crystal	space group	case	theory	remark	result	expt.
α-Ta	-	-	r²SCAN	-	cell parameter a 3.309 Å	a = 3.306 Å (bcc, 293 K)
ordered Hf0.5Ti0.5V5	#12	-	PET-OMAD-S (machine-learned potential)	-	bulk modulus 149 GPa	-
Ni7As2Te (100) surface	#139	film 3.8 angstroms in thickness	r²SCAN	-	average nearest-neighbour interatomic distance 2.329 Å; vertical distance between the film's topmost and bottommost nuclei 2.727 Å; minimum nearest-neighbour distance 2.257 Å	-
IrO2	P42/mnm	(100) surface, 11.2 Å film	MACE-MPA-0 (machine-learned potential)	-	surface energy γ 1.75 J m⁻²	-
CuTe2Se2	P-1	neutral Se-on-Te antisite, 30-atom cell	LDA	-	density of states N(E) averaged over approximately E_F ± 0.4 eV 0.415 states/eV per atom	-
Nb3V3CoRh	R3	-	MS0	-	mean atomic volume 14.7 Å³ per atom	-
HPbSeBr	#12	Te_Br, 1/6 substitution	LDA	-	net μ_spin per cell 0.911 μ_B; largest local magnetic moment (spin contribution) 0.448 μ_B	-
La3Pt2In3 (10-10) surface	#189	film 13.5 angstroms in thickness	AM05	doubtful: it includes the strain energy of another functional's geometry	surface energy γ 1.27 J m⁻²	-
Nb3Al2C	#213	Cr_Nb, dopant: Cr, 4.17%	r²SCAN	doubtful: the moment doesn't fit the electron count, so bands are partly filled on this k-mesh	net μ_spin per cell 2.4 μ_B; largest local magnetic moment (spin contribution) 2.337 μ_B	-
CaMg8Pd4	#12	Cu_Pd, 1/8 substitution	HSE06	-	density of states N(E) averaged over approximately E_F ± 0.4 eV 0.363 states/eV per atom	-
Y4SiAs2Se	#119	P_As (site 2 of 2), 1/8 substitution	HSE06	-	substitutional energy -0.10 eV	-
Ni2PtF8	C2/m	(001) surface, 8.3 Å film	MACE-MPA-0 (machine-learned potential)	not the ground state	surface energy γ 0.23 J m⁻²	-